When Na2Ni2SnO6 (C2) is calculated with r2SCAN meta-GGA, the volume per atom is 11.5 A^3/atom.